{"compound": "scandium gallium aluminum nitride (ScGaAl₂N₄)", "space_group": "P4̄2m, tetragonal", "system": "(001) plane strained biaxially by +1.2%", "method": "PW91", "remark": "without LO-TO splitting", "top zone-centre optical mode [cm⁻¹]": 683}